First-principles data

Si(111), with one F on each top Si atom, etch step (*Si)3SiF + FNO(g) → (*Si)2SiF2 + *Si(NO) (FNO breaking the Si-Si back bond), 1.15 nm² cell
functional: r2SCAN+rVV10
remark: this method missed its lab check on barriers; a lower path may exist; a structure isn't fully relaxed; other bonds change too; the path was followed in a higher electronic state
reverse activation energy: 2.60 eV

a Ge dangling bond (backed by two O and one Ge) near the interface of GeO2 on Ge(001) (model 2), 1.1 Å into the amorphous GeO2 from interface 1, total charge 0, reaction: Ge• + HF → Ge-F + H
functional: LC-ωPBE
remark: one path at one site in one model; a route with other bond changes is lower; an end point may not be fully relaxed; more than one step, with one saddle converged; not checked against measurements
reverse activation energy: 1.12 eV

silicon dangling bond with two Si neighbors and one O neighbor, near the interface between Si(001) and HfSiO4, 0.6 Å into the Si from interface 2, the lower (001) face of Si against HfSiO4, total charge 0, reaction: Si• + HF → Si-F + H
functional: HSE06
remark: one path at one site in one model; the released atom ends up bonded, not free; an end point may not be fully relaxed; more than one step, with one saddle converged; not checked against measurements
reverse activation energy: 1.84 eV

Ga DB backed by three N atoms near the Al0.25Ga0.75N(0001)/Al2O3 interface, 0.9 Å into the Al0.25Ga0.75N from interface 1, the Ga face, (0001), of Al0.25Ga0.75N against Al2O3, total charge 0, reaction: Ga• + HF → Ga-F + H
functional: RPBE
remark: one path at one site in one model; the released atom ends up bonded, not free; not checked against measurements
reverse activation energy: 0.40 eV